a-Al0.54Sr0.29Si0.17O1.44 / a learned potential / ρ_mass: 3.268 g cm⁻³ / total atom concentration: 70.864 atoms/nm³ / average coordination number of the cations: 4.921
amorphous Ni0.61Au0.22B0.17 alloy / r2SCAN meta-GGA (remark: a learned potential made the glass; the alloy has partly unmixed; not converged) / 300 K thermopower: -5.5 μV/K
a-In–O (40 at.% In and 60 at.% O), Al replacing In, averaged over sites, Fermi level at the valence band maximum, referenced to fcc Al and tetragonal In / r2SCAN meta-GGA (remark: the same calculation in HSE06 failed its lab check; a learned potential made the glass) / ΔE_f (charge state +1): -3.21 eV / ΔE_f (charge state 0): -3.28 eV
amorphous Y43Al35Si12La10 oxide / r2SCAN meta-GGA (remark: a learned potential made the glass) / calculated band gap including tail states: 4.323 eV
amorphous Ni0.55Ta0.17W0.05P0.23 alloy / r2SCAN meta-GGA (remark: a learned potential made the glass) / Kubo-Greenwood resistivity at room temperature: 189 μΩ-cm
amorphous Si49C40N11 at 2.800 g/cm³ / r²SCAN+rVV10 (remark: a learned potential made the glass) / average BEC of C: -2.59 e / average BEC of N: -2.95 e / average BEC of Si: 2.75 e
a-Ge–O (33.3 at.% Ge and 66.7 at.% O), N replacing O, site mean, ε_F = ε_VBM, chemical potentials taken from the total energies of the N2 and O2 molecules / HSE06 hybrid DFT (remark: this method failed its lab check; a learned potential made the glass) / ΔE_f (charge state +1): 3.11 eV / ΔE_f (charge state 0): 4.64 eV / ΔE_f (charge state -1): 7.80 eV
amorphous Ge40As26Se34 / r²SCAN+rVV10 (remark: a learned potential made the glass) / average BEC of As: -0.33 e / average BEC of Ge: 1.82 e / average BEC of Se: -1.87 e